When NiPdCo2 (space group Pmmm) is calculated with PBE, the lattice constant a is 2.588 Å, the lattice constant b is 3.638 Å, the lattice constant c is 5.162 Å, the density is 9.667 g/cm³ and the mean distance to the nearest neighbour is 2.451 Å.
We ran PBE on ZrHfO4 (space group I4_1/a) (uniaxial [001] strain of +1%) and found that its lattice constant a is 5.095 Å, its lattice constant c is 10.62 Å, its density is 8.046 g/cm³, its mean distance to the nearest neighbour is 2.061 Å, its shortest distance from O to its first shell of neighbours is 2.057 Å and its longest distance from O to its first shell of neighbours is 2.079 Å.
We ran r2SCAN on TaNb3Se8 (space group P2/m) (+1.5% biaxial strain in the (100) plane) and found that its lattice constant a is 5.804 Å, its lattice constant b is 3.543 Å, its lattice constant c is 13.32 Å, its density is 6.614 g/cm³, its mean distance to the nearest neighbour is 2.568 Å and its shortest distance from Nb to its first shell of neighbours is 2.567 Å.
When Hf2S3O (space group P2_1) (-2.4% (001) biaxial strain) is calculated with PBE, the lattice constant a is 5.704 Å, the lattice constant b is 5.839 Å, the lattice constant c is 6.729 Å, the density is 6.983 g/cm³, the mean distance to the nearest neighbour is 2.288 Å and the shortest distance from O to its first shell of neighbours is 2.083 Å.